Calculations on a surface Sn atom (bonded to 5 O, and to O of the adsorbate; 2.0 Å below the adsorbate-free surface's top heavy atom) beside the adsorbed product of the step OH* + MeSO3H → O3SMe* + H2O on hydroxylated rutile-phase SnO2(110) with 4.7 on-top OH and 4.7 bridging OH per square nanometre (adsorbate coverage of 0.78 per nm²) with PBEsol ΔSCF on r2SCAN+rVV10 geometries (remark: its lab check passed, but had no case like this; the product may have lower forms) yield a XPS chemical shift of Sn 3d5/2 from the substrate component of 0.33 eV. Calculations on an ordered monolayer of the phosphonic acid C11H23O3P (R-PO(OH)2 → RPO3H* + H*, R = undec-10-enyl, H* on a surface anion) on bare wurtzite ZnO(10-10) (2.39 molecules per nm², 2 per cell) with rev-vdW-DF2 (remark: not checked against measurements; protons moved, so the layer isn't quite the equation's product) yield a monolayer formation energy per molecule from the uncoated substrate and the vapor (negative values favorable) of -3.93 eV and an area-normalized reaction energy with respect to the uncoated substrate and the vapor (negative values favorable) of -9.4 eV/nm². With r2SCAN+rVV10//rev-vdW-DF2, we obtain for the reaction AlH(CH3)2* → AlH(CH3)* + CH3* on Al-terminated Ni2Al3(10-11) (remark: the same calculation in rev-vdW-DF2 missed its lab check) a transition-state energy relative to the adsorbed reactant of 0.09 eV and an apparent activation energy relative to the gas-phase reactant of -1.86 eV. Calculations on the (Zn_Al–C_N) defect complex in w-aluminium nitride (lowest formation energy configuration for each q) with DFT-HSE06 (remark: the spin is unsure; not checked against measurements) yield a relaxation volume ΔV_rel of the 0 charge state of 7.1 Å3, a dE_f/dε for biaxial strain in the (001) plane, tension positive, q = 0 of -240 meV/% and a dE_f/dε (uniaxial stress ∥ [100], tensile ε > 0, q = 0) of -85 meV/%. With rev-vdW-DF2, we obtain for an ordered monolayer of the amine C8H19N (R-NH2 → RNH2*, R = octyl) on bare Ni(111) (5.5 molecules per nm², 2 per cell) (remark: this kind of calculation missed its lab check; such changes were mostly too negative; not every molecule is bonded to the surface) a ΔWF upon coating of -2.20 eV. With DFT-PBEsol, we obtain for the Mg impurity on the (111) surface of cubic copper [Fm-3m] (unreconstructed stepped (332) surface with 11.7 Å wide terraces separated by close-packed, {111}-microfaceted B steps, one Mg every 7.6 Å along the step direction) (remark: the same calculation in r2SCAN+rVV10 missed its lab check) a step-edge binding energy Eb (most favourable terrace site to most favourable step site, positive for attraction to the step) of 0.23 eV, a change in step energy per unit length on moving Mg from the terrace to the step of -30 meV/Å, a base-10 logarithm of the occupation of the most favourable step site relative to the most favourable terrace site (dilute Boltzmann approximation, 25 °C) of 3.9, a base-10 logarithm of the occupation of the most favourable step site relative to the most favourable terrace site (dilute Boltzmann approximation, 200 °C) of 2.4 and a base-10 logarithm of the occupation of the most favourable step site relative to the most favourable terrace site (dilute Boltzmann approximation, 400 °C) of 1.7. With r2SCAN with HSE06 band edges, we obtain for the point defect Pt_i in monoclinic ordered Ga0.125Al0.875N [Cm] (ordered alloy) (remark: a lower state may be missing; spin-orbit coupling matters here, and is left out; less sure for a partly filled d or f shell; the host's gap may be too narrow) a (-/2-) defect level above the top of the valence band of 4.72 eV and a (-/2-) defect level below the bottom of the conduction band of 0.51 eV. Calculations on a C atom (in a molecule with no bond to the surface; bonded to H, 2 C and Ru; one of 8 alike) of intact adsorbed Ru(EtCp)2 on Si3N4(0001) (β phase, NH2: 6.0 nm⁻², NH: 6.0 nm⁻²) (adsorbate coverage of 0.67 per nm²) with PBEsol ΔSCF on r2SCAN+rVV10 geometries (remark: its lab check passed, but had no case like this) yield a C 1s BE (vs. E_vac of the adsorbate-free surface, one-point calibration to experiment) of 289.12 eV. With PBEsol on HSE06 geometries, we obtain for Al on Si's site next to Ti on Hf's site in HfSiO4 [I41/amd] (charge +2, spin 3/2, about C1 symmetry) a N↑ − N↓ summed over all Al atoms of 0.00 electrons, a N↑ − N↓ summed over all Hf atoms of -0.04 electrons, a N↑ − N↓ summed over all O atoms of 3.08 electrons, a N↑ − N↓ summed over all Si atoms of -0.01 electrons and a N↑ − N↓ summed over all Ti atoms of -0.03 electrons. With optB88-vdW on rev-vdW-DF2 geometries, we obtain for an ordered monolayer of the carboxylic acid C19H38O2 (R-COOH → RCOO* + ½ H2, R = octadecyl) on bare Re(0001) substrate (molecules packed at 4.36 per nm², 2 to a cell) (remark: this kind of calculation missed its lab check; such changes were mostly too negative; noisy by about 0.05 eV) a ΔWF upon coating of -1.63 eV. With PBE0-D3(BJ) on r2SCAN+rVV10 geometries, we obtain for one He atom in La2Si2O7 (amorphous) (remark: not checked against measurements; a learned potential made the glass) a median of ETS − E_gas for permeation over 5 cells (TS: highest point of the easiest path through the glass, gas: free-gas reference state) of 0.96 eV and an energy barrier for diffusion along the easiest path through the glass (highest point minus lowest-energy site, median of 5 supercells) of 0.93 eV. With LAK on r2SCAN geometries, we obtain for an O atom (bonded to 1 In, 1 Ga and 1 Zn; 2.01 Å from the defect) at interstitial H (charge -1; as a hydroxyl; nearest metals Ga at 2.5 Å, In at 2.7 Å, In at 2.8 Å, In at 3.2 Å and Ga at 3.2 Å) in amorphous InGaZnO_x (In/Ga/Zn molar ratio 1/4/1) (remark: such values missed their lab check; a learned potential made the glass; metals trap two of the electrons, and in HSE06 such forms are almost never as stable as charge +1) a nuclear quadrupole coupling constant C_Q of ¹⁷O of 4.18 MHz. Calculations on Ga on Al's site next to Mg on Al's site in α-Al2O3 [R-3c] (charge 0, spin 1/2, about C1 symmetry, nucleus: Mg with 6 O at 1.94 to 2.07 Å, part of the defect, 2.02 Å from the atom with the most spin) with r2SCAN on HSE06 geometries yield a ²⁵Mg quadrupolar coupling constant CQ of 4.20 MHz and a spin density integrated over the atom's Voronoi cell of -0.002 electrons. Calculations on the reaction Rh(cod)(Cp)* → Rh(cyclo[CH2CH2CHCHCH2CHCHCH])(Cp)* + H* on Rh(211) precovered with 11.2 H per nm² (1.78 nm² cell, cod: 1,5-cyclooctadiene) with RPBE//rev-vdW-DF2 (remark: an adsorbate's ring lies on the surface, and has nearly left its metal; the barrier may be too high, as the path starts above the reactants' lowest state; the reactant is unbound in this method, so this means little) yield a transition-state energy relative to the adsorbed reactant of 1.43 eV. With LAK ΔSCF on r2SCAN geometries, we obtain for an O atom (bonded to 2 Si at 1.62 Å and 1 La at 2.91 Å; bonded to the added La; 3.8 Å into the amorphous SiO2 from the electrode's outer plane) at La on Mo's site (1.6 Å into the amorphous SiO2 from the electrode's outer plane) in a stack of amorphous SiO2 between Mo(110) electrodes with 1.8 more O per nm² (remark: atoms' shifts narrowly missed their lab check; one small model of the interface; the stack has a lower, rebuilt form; includes a wider rearrangement of the stack; atoms move off their sites) an O 1s chemical shift relative to the same atom in the absence of the defect of 0.67 eV. With r2SCAN on HSE06 geometries, we obtain for B on Ga's site next to F on N's site in wurtzite GaN [P63mc] (charge +1, spin 1/2, about C1 symmetry, nucleus: F with 2 Ga at 1.95 to 1.97 Å, part of the defect, 2.59 Å from the atom with the most spin) (remark: this charge is never the stable one) a spin density integrated over the atom's Voronoi cell of 0.119 electrons. With r2SCAN-D4//ωB97X-D3(BJ), we obtain for the initial complex of TaH2Cl3 with AlH3 on the gas-phase ligand-exchange pathway to TaH3Cl2 + AlH2Cl (2S+1 = 1) (remark: not checked against measurements) an enthalpy change from the free reactants at 298 K of -143.8 kJ mol⁻¹. With PBEsol ΔSCF on r2SCAN+rVV10 geometries, we obtain for an N atom (bonded to H, C and Si; donating an H bond to O; one of 2 alike) of intact adsorbed SiH2(NHtBu)2 on Ru(0001)-(2×2) with 0.25 ML of O in hcp sites (adsorbate coverage of 0.57 per nm²) (remark: its lab check passed, but had no case like this; at best metastable, as a reacted form is lower) a N 1s core-level binding energy relative to EF (calibrated against one experimental peak) of 397.86 eV. Calculations on the reaction AlH3* → AlH2* + H* on Al-terminated D023-ZrAl3(110) with harmonic transition-state theory on r2SCAN+rVV10//rev-vdW-DF2 (remark: the same calculation in rev-vdW-DF2 missed its lab check on barriers) yield a log₁₀ of the forward rate constant kf (s⁻¹) at 200 °C of 9.4, a log₁₀ of the forward rate constant kf (s⁻¹) at 300 °C of 10.2, a log₁₀ of the forward rate constant kf (s⁻¹) at 400 °C of 10.7, a base-10 logarithm of the per-site reverse rate constant in s⁻¹ at 300 °C and unit coverages of 11.3 and a log10 of the reaction probability per gas-surface collision at 300 °C of 0.0. Calculations on an In atom (bonded to 6 O; 2.61 Å from the defect) at interstitial H (charge +1; as a hydroxyl; nearest metals Ga at 2.4 Å, Ga at 2.5 Å, In at 2.6 Å, In at 2.6 Å and In at 2.7 Å) in amorphous In-Ga mixed oxide with a molar In-to-Ga ratio of 1:1 with DFT-r2SCAN (remark: not checked against measurements; a learned potential made the glass; without the cell's charged background, about 0.2 eV higher per unit of positive charge; with the core hole its sign may differ) yield a ΔEB(In 1s, initial state) with respect to the pristine-film In average of -0.45 eV and a change in the atom's initial-state In 1s binding energy on introducing the defect of 0.08 eV. With PBE0-D3(BJ)/SMD//B3LYP-D4, we obtain for water-induced Ge–O bond scission in the SiGe-oxide model cluster Ge(OH)3-OSiH3 in aqueous media (associative reaction in pure water with 6 more waters included explicitly) (remark: this method missed its lab check) a Gibbs free energy of the product complex relative to the separated reactants at 25 °C of 12.7 kJ mol⁻¹. With rev-vdW-DF2, we obtain for the band of the bend of OH bonded to Ga (the higher in wavenumber of 2 such; one mode per cell) at the reacting site after the step O-H* + SiMe3(NMe2) → O-SiMe3* + HNMe2 on GaAs(110), with one OH on each top Ga and one H on each top As (1.4 nm² cell) (remark: not checked against measurements; the product may have lower forms) an IR intensity per cell from the dynamic dipole normal to the surface of 0.3 km/mol. With r2SCAN ΔSCF on r2SCAN+rVV10 geometries, we obtain for an N atom (in NH2; bonded to 2 H, and to 2 W of the surface; one of 2 alike) of the adsorbed product of the step N2H4 → NH2* + NH2* (N2H4 dissociates at its N-N bond) on adsorbate-free W(110) (adsorbate coverage of 0.88 per nm²) (remark: not checked against measurements; the product may have lower forms) a N 1s binding energy shift with respect to N bound to 2 H and another N in gaseous N2H4 (adsorbate-free surface's work function added) of -2.79 eV, a N 1s core-level shift in the initial-state approximation (referenced to N bonded to 2 H and N in gas-phase N2H4, with the pre-adsorption work function added) of 1.11 eV and a final-state contribution ΔE_final to the N 1s BE shift from N bonded to 2 H and N in gaseous N2H4 (vacuum-referenced by adding the adsorbate-free surface's work function) of -3.90 eV. Calculations on the reaction Mo((CH3)3CN)2(N(CH3)2)2* + H* → Mo((CH3)3CN)2(N(CH3)2)* + HN(CH3)2* on Mo(321) precovered with 7.8 H per nm² (1.67 nm² cell) with r2SCAN+rVV10//rev-vdW-DF2 (remark: the same calculation in rev-vdW-DF2 missed its lab check on clean surfaces' barriers; the barrier may be too low, as DFT didn't follow the whole path; DFT didn't follow the whole path) yield an activation barrier from reactants adsorbed at infinite separation of 1.55 eV. With HSE06 on r2SCAN geometries, we obtain for an O atom (bonded to 3 In and 1 Ga at 2.00 to 2.29 Å) in amorphous In-Ga oxide (In:Ga = 2:1) (defect-free, quenched sample 7) (remark: such values missed their lab check; a learned potential made the glass; the sign means little, as η is near 1) a nuclear quadrupole coupling constant C_Q of ¹⁷O of -2.11 MHz. Calculations on the gas-phase reaction Ti(CH3CH(CH3)O)4 + HI → Ti(CH3CH(CH3)O)3I + CH3CH(CH3)OH with ωB97X-D3(BJ) yield an entropy of activation at 298 K and 1 bar (singlet pathway, from separated reactants) of -152.9 J/(mol K) and a ZPE correction to the singlet barrier height measured from the isolated reactants of 3.4 kJ mol⁻¹. Calculations on an O atom (bonded to 2 Ge at 1.74 to 1.77 Å with an angle of 129°; 4.2 Å from the defect's centre; at the interface) at a Ge dangling bond (backed by three Ge) (charge -1; 1.1 Å into the Ge from the interface) in a stack of GeO2/Ge(001) stack with PBEsol ΔSCF on HSE06 geometries (remark: atoms' shifts narrowly missed their lab check; one small model of the interface) yield an oxygen 1s binding energy minus its average over the interior of the amorphous GeO2 lacking the defect of -0.91 eV, an initial-state part of ΔEB(O 1s) w.r.t. the mean EB of interior sites in amorphous GeO2 with the defect absent of -0.29 eV and a core-hole screening part of the oxygen 1s XPS peak shift from the mean position inside the defect-free amorphous GeO2 layer of -0.62 eV. Calculations on the etch step (*Si)2(*SiCl)SiCl + Cl(g) → (*Si)(*SiCl)SiCl2 + *Si• (Cl• breaking the Si-Si back bond; biaxially strained by +2%) on Si(100)-(2×1) slab fully Cl-capped at the dimers, one Cl per dimer atom (1.23 nm² slab cell) with r2SCAN+rVV10 yield a length of the newly formed Si-Cl bond in the product of 2.07 Å. With harmonic transition-state theory on RPBE//rev-vdW-DF2, we obtain for the reaction Ir(MeCp)(cod)* → Ir(cyclo[CCH2CH2CHCHCH2CH2CH])(MeCp)* + H* on Ir(111) precovered with 3.7 NH per nm² (1.61 nm² cell, cod: 1,5-cyclooctadiene) (remark: the layer has a lower arrangement that the search missed; the search may have missed a lower arrangement of the layer; any barrier to entering the layer is left out; may be too fast, as any rise to the separated fragments isn't counted) a log10 of the reactive sticking coefficient at 300 °C, neglecting site blocking by the layer of -22.0. With DFT-r2SCAN, we obtain for interstitial Cu in amorphous W4N (geometry-optimized from the largest cavities, site average) (remark: this method missed its lab check; a learned potential made the glass; an estimate, as the glass settled further at some sites; single hops understate the barrier to diffusion) a solution energy at the transition state of the lowest-barrier hop (bulk Cu reference) of 2.89 eV. With DFT-HSE06, we obtain for a Si dangling bond (backed by three C) with added SH near the interface of nitrided SiO2 on the polar faces of 4H-SiC (0.7 Å into the 4H-SiC from interface 1, the Si face, (0001), of 4H-SiC against nitrided SiO2) (remark: one site in one model; the site was built around H, so may be tight; a lower structure may be missing; its depth differs with its charge; not checked against measurements) a passivation reaction energy (negative if exothermic) exchanging atoms with orthorhombic S8 and H2 molecules (Fermi level at mid-gap of 4H-SiC) of -1.79 eV and a passivation energy E_pass (H2S in, 1/2 H2 out, negative = exothermic) at midgap Fermi level of 4H-SiC of -1.37 eV. With HSE06 ΔSCF on r2SCAN+rVV10 geometries, we obtain for an O atom (in HORu; bonded to H and Ru; accepting an H bond from O) of the adsorbed product of the step O-Ru(EtCp)* + H2O + H2O → O-Ru(OH)* + EtCpH + H2O (earlier: Ru(EtCp)(dmpd) binds at O-H and loses dmpd as Hdmpd; dmpd = 2,4-dimethylpentadienyl) on α-cristobalite SiO2(101) with 4.9 single silanols per nm² (coverage 0.61 per nm²) (remark: its lab check passed, but had no case like this; the product may have lower forms) an O 1s BE (vs. E_vac of the adsorbate-free surface, one-point calibration to experiment) of 537.75 eV and a XPS chemical shift of O 1s from the substrate component of -0.20 eV.